Computed values

Within r2SCAN+rVV10, the added Hf atom (originally bonded to 6 F) carrying 4 H (the surface has 4 F fewer) on HfF4(100) carrying one additional HfF4 formula unit (surface unit cell of 1.52 nm²) is found to have a QTAIM charge of the Hf atom of 2.52 e, a total ligand charge by Bader partitioning of -2.11 e, an outward displacement of the Hf atom of -0.48 Å, a minimum bond length of the Hf atom to the surface of 2.09 Å and a number of bonds still linking the Hf atom to the surface of 2.